DFT results

r2SCAN+D3(BJ) run on triclinic InSbSe4 (P1) (remark: doubtful: it includes the strain energy of another functional's geometry) finished: configurational energy (P2/m ordering taken as zero) = -16.31 meV atom⁻¹
LDA run on Ba2SrCdTe4 (Cmmm) (remark: doubtful: it includes the strain energy of another functional's geometry) finished: configurational energy (P2/m ordering taken as zero) = 60.51 meV atom⁻¹
HSE06 run on orthorhombic Ba2SrCaS4 (Imma) finished: configurational energy (P2/m ordering taken as zero) = 0.092 meV atom⁻¹
HSE06+D3 run on Ga2SeS (P21/m) finished: configurational energy (P2/m ordering taken as zero) = 0.691 meV atom⁻¹
PET-OMAD-S (machine-learned potential) run on orthorhombic AgSn2InTe4 (Imma), Imma-ordered, unlike-pair fraction 46% finished: configurational energy (P2/m ordering taken as zero) = 0.145 meV atom⁻¹
r2SCAN-L run on triclinic Mg2HfTiN4 (P-1), ordered P-1 structure (remark: doubtful: it includes the strain energy of another functional's geometry) finished: configurational energy (P2/m ordering taken as zero) = -3.775 meV atom⁻¹
r2SCAN0 run on triclinic K2CaTiSe4 (P-1), ordered P-1 structure (remark: doubtful: it includes the strain energy of another functional's geometry) finished: configurational energy (P2/m ordering taken as zero) = -31.44 meV atom⁻¹
PET-MAD-S 1.6 (machine-learned potential) run on orthorhombic La4PtSeS2 (Cmmm) finished: configurational energy (P2/m ordering taken as zero) = -7.435 meV atom⁻¹
r2SCAN run on orthorhombic PbCdSn2Se4 (Imma) finished: configurational energy (P2/m ordering taken as zero) = 0.041 meV atom⁻¹
LDA run on monoclinic LiYI4 (P2_1/m) (remark: doubtful: it includes the strain energy of another functional's geometry) finished: configurational energy (P2/m ordering taken as zero) = 81.58 meV atom⁻¹
r2SCAN+SOC run on orthorhombic Mg2ZrTaN4 (Imma), Imma-ordered, unlike-pair fraction 46% (remark: doubtful: it includes the strain energy of another functional's geometry) finished: configurational energy (P2/m ordering taken as zero) = -5.673 meV atom⁻¹
HSE06+D3(BJ) run on triclinic ordered Hf0.5Ti0.5Te2 (P-1) (remark: doubtful: it includes the strain energy of another functional's geometry) finished: configurational energy (P2/m ordering taken as zero) = -1.657 meV atom⁻¹
PBEsol run on orthorhombic Ca2AgSbS4 (Imma), Imma-ordered, unlike-pair fraction 46% finished: configurational energy (P2/m ordering taken as zero) = -0.630 meV atom⁻¹
HSE06 run on triclinic Sr4As2ClBr (P1) finished: configurational energy (P2/m ordering taken as zero) = -0.449 meV atom⁻¹
mBEEF run on orthorhombic SrMgSn2Se4 (Imma), Imma-ordered, unlike-pair fraction 62% (remark: doubtful: it includes the strain energy of another functional's geometry) finished: configurational energy (P2/m ordering taken as zero) = -28.59 meV atom⁻¹
PBEsol run on triclinic Cs2CaSnO4 (P-1), ordered P-1 structure finished: configurational energy (P2/m ordering taken as zero) = -16.38 meV atom⁻¹
LDA run on orthorhombic LiNaBi2Te4 (Imma), Imma-ordered, unlike-pair fraction 62% (remark: doubtful: it includes the strain energy of another functional's geometry) finished: configurational energy (P2/m ordering taken as zero) = 59.59 meV atom⁻¹
PET-OMAD-S (machine-learned potential) run on orthorhombic Y4SiGeTe2 (Imma), Imma-ordered, unlike-pair fraction 46% finished: configurational energy (P2/m ordering taken as zero) = 2.001 meV atom⁻¹
LDA run on monoclinic HfZrTiN3 (P2_1/m) (remark: doubtful: it includes the strain energy of another functional's geometry) finished: configurational energy (P2/m ordering taken as zero) = -4.570 meV atom⁻¹
SG4 run on La4GeP2Se (Cmmm) (remark: doubtful: it includes the strain energy of another functional's geometry) finished: configurational energy (P2/m ordering taken as zero) = 27.18 meV atom⁻¹
PBEsol run on Pb4SSe2Te (Imma), Imma order with 46% unlike pairs finished: configurational energy (P2/m ordering taken as zero) = -0.025 meV atom⁻¹
PBEsol run on monoclinic ordered Sc0.75Al0.25N (P2_1/m) finished: configurational energy (P2/m ordering taken as zero) = -21.71 meV atom⁻¹
B3PW91 run on triclinic Rb2PbHfSe4 (P-1), ordered P-1 structure (remark: doubtful: it includes the strain energy of another functional's geometry) finished: configurational energy (P2/m ordering taken as zero) = -24.70 meV atom⁻¹
OFR2 run on monoclinic Ni2Co3RuSi4 (C2/m) (remark: doubtful: it includes the strain energy of another functional's geometry) finished: configurational energy (P2/m ordering taken as zero) = -14.78 meV atom⁻¹